Computed values

r²SCAN+D3(BJ)-ATM run on tetragonal Ag2SiAs2 (110) surface [I-42d, #122], 9.6 Å slab finished: electron affinity χ = 4.02 eV
DFT (PBEsol) run on monoclinic RhSbO4 (010) surface [P2_1/c, #14], 4.6 Å slab finished: electron affinity χ = 6.39 eV
r2SCAN meta-GGA run on LaPtAs, (110) film, about 7 Å thick (on the ordered crystal's own axes) finished: electron affinity χ = 3.47 eV
rev-vdW-DF2 run on orthorhombic Pb5SnSe6 [Amm2, #38], ultrathin sheet, 1 monolayer (remark: doubtful) finished: electron affinity χ = 3.34 eV